{"compound": "GaN with dual cation substitution by Zn (16.7%) and Hf (16.7%) in the layered-hexagonal (h-BN-type) phase, layers held planar", "system": "epitaxially strained to the (0001) plane of the wurtzite phase at -2% biaxial strain, single Ga32Zn8Hf8N48 SQS", "method": "LDA", "remark": "not checked against measurements", "ΔE vs. wurtzite film [meV per formula unit]": 473.1}